Simulation summary

crystal & space group & theory & lowest Γ-point phonon frequency excluding acoustic modes (imaginary reported as negative) [1/cm] & mean high-frequency relative permittivity & zero-frequency electronic refractive index (directional average) & extraordinary minus ordinary refractive index \\
\hline
Pb2ZrHfO6 & P4mm, No. 99 & DFT-PBEsol & -73.18 & 6.167 & 2.483 & -0.076 \\